PW91 gives a neutral Si-site vacancy (V$_{Si}$) in zinc-blende Si$_{0.5}$Ge$_{0.5}$ (silicon-rich, 32 atoms/cell) (remark: doubtful) a defect formation energy of 2.71 eV.
DFT-LDA gives a neutral Pb-site vacancy (V$_{Pb}$) (next to 5 Se and 1 Te) in tetragonal Sn$_{2}$Pb$_{3}$Se$_{4}$Te [I4mm] (30-atom cell, chemical potentials of the pure elements) a defect formation energy of 2.13 eV.
WC predicts that tetragonal Sr$_{2}$CoNiO$_{5}$ [P4/mmm] has an electronic density of states near the Fermi level (within about 0.4 eV) of 0.681 states/eV per atom, a spin polarisation of the electronic states near the Fermi level of -75.59 % and a largest atomic spin magnetic moment of 2.204 μ_B.
DFT (PBEsol) gives cubic Cr$_{3}$Si [Pm$\bar{3}$n] an electronic density of states near the Fermi level (within about 0.4 eV) of 0.707 states/eV per atom.